Calculated properties

ordered Ga₀.₅Al₀.₅N (Cm); DFT (LDA); hole effective mass m_h* harmonically averaged over directions 0.600 m₀
Li₂CdGeSe₂Te₂ (C2); HSE12s (remark: doubtful: it includes the strain energy of another functional's geometry); total-energy difference E − E(ordered Fmm2) -9.934 meV per atom
Zr2InN (P63/mmc), +1% uniaxial strain along [0001]; DFT-r2SCAN; volume per atom 17.6 Å^3/atom
C3H5P3O8 (Cmc21); HISS; computed minimum direct band gap 7.524 eV
MnFe4 (C2/m), +3.6% biaxial strain in the (001) plane, other dimensions held; MACE-MPA-0 (machine-learned potential); strain-induced change in total energy 30.77 meV per atom; direction-averaged in-plane stress σ_ip (positive for tension) 11.40 GPa
La₂CuIrAs₂O₂ (P4̄m2), (001)-plane biaxial strain: -3%; DFT-r2SCAN; volume per atom 17.9 Å^3/atom
YSc₂AlN₄ (Pmmm); DFT-r2SCAN; E_form -1.84 eV/atom
Rh4As4Te3Se (R3); DFT-r2SCAN; hole effective mass m_h* harmonically averaged over directions 0.300 m₀
WCo₃Ni₄ (I4/mmm); EAM (force field) (remark: without LO-TO splitting); highest-frequency Γ mode without LO–TO splitting 310 1/cm
C4H5N2O3P (P21/c), at 3 GPa; DFT-r2SCAN; electron band mass 2.13 m₀
In3AlP3As (P3m1); PET-MAD-S 1.6+D3(BJ) (machine-learned potential); volume per atom 24.6 Å^3/atom
Mn₄Co₈ZnIn₃ (Pm3̄m), (110)-plane biaxial strain: +0.5%; PET-OMat-S (machine-learned potential); strain-induced change in total energy 0.527 meV per atom; direction-averaged in-plane stress σ_ip (positive for tension) 1.324 GPa
MgHF (I4₁md); DFT-HSE06; E_form -1.95 eV/atom
C₈H₄N₂S₂ (P2₁/c), 3 GPa; HSE06+D3; computed band gap 3.60 eV
C₂F₆Hg₂O₆S₂ (P1̄), 1.5 GPa; HSE06+D3(BJ) (remark: without LO-TO splitting); highest-frequency Γ mode without LO–TO splitting 1309 1/cm
ordered GaP₀.₅As₀.₅ (Cm), (010)-plane biaxial strain: +3%; DFT-r2SCAN; longest center-to-vertex distance in the As coordination polyhedron 2.512 angstrom; lattice strain perpendicular to the (010) planes -1.298 %
Ti₂N₂S (Cmc2₁), +2% [001] uniaxial strain, lateral dimensions fixed; DFT-r2SCAN; average nearest-neighbor distance 1.976 angstrom; shortest center-to-vertex distance in the Ti coordination polyhedron 1.898 angstrom; longest center-to-vertex distance in the Ti coordination polyhedron 1.915 angstrom
BaCaZnS₃ (Cmcm); DFT-PBEsol; computed band gap 1.97 eV
Pb₂CdS₂Se (C2/m); DFT-HSE06; volumetric mass density 7.275 g/cc; average nearest-neighbor distance 2.810 angstrom; a 7.264 angstrom; cell length b 12.45 angstrom; c-axis lattice parameter 7.261 angstrom; angle β between the conventional lattice vectors a and c 111.3 degrees
CePt4In (F-43m), +1% biaxial strain in the (001) plane; OFR2; density of electronic states g(E) within roughly 0.2 eV on either side of the Fermi level 0.865 states/eV per atom
PdAu₂In₄ (R3̄m); SevenNet-l3i5 (machine-learned potential); volume per atom 23.3 Å^3/atom
C₃H₅Br₅NNb (Pna2₁); HSE06+D3(BJ); volume per atom 19.1 Å^3/atom
ZnBi2O6 (Pnnm); DFT-r2SCAN; volume per atom 13.5 Å^3/atom
CdSnS (P3m1), (0001)-plane biaxial strain: -1.2%; DFT-r2SCAN; density of electronic states g(E) within roughly 0.2 eV on either side of the Fermi level 0.316 states/eV per atom; average v_F 7.693 10⁵ m/s; strain-induced change in total energy 1.270 meV per atom; direction-averaged in-plane stress σ_ip (positive for tension) -0.722 GPa
C28H20N2O4 (C2/c); PET-OMat-S+D3(BJ) (machine-learned potential) (remark: without LO-TO splitting); highest-frequency Γ mode without LO–TO splitting 3191 1/cm
BaY₂FeO₆ (R3̄); DFT-PBEsol; density of electronic states g(E) within roughly 0.2 eV on either side of the Fermi level 0.494 states/eV per atom; spin polarization near the Fermi level -100 %; largest local magnetic moment (spin contribution) 1.746 μB
Ge₂SbTe₂Se (Pm); LAK (remark: doubtful: it includes the strain energy of another functional's geometry); E_form 0.06 eV/atom
AgZnGaSe₃ (Cm), under uniaxial strain of +1% in the [010] direction; DFT-r2SCAN; volume per atom 24.3 Å^3/atom
CaIn (Pm3̄m); HSE12s+SOC; bulk elastic modulus 35 GPa
PdNi₂AsTe (P2₁/m); LAK; computed band gap 0.00 eV
Pt10PbGe (Pmmm); DFT-PBEsol; E_form -0.07 eV/atom
RuPt₄Ni₃Si₄ (Pm); SevenNet-0 (machine-learned potential); bulk elastic modulus 200 GPa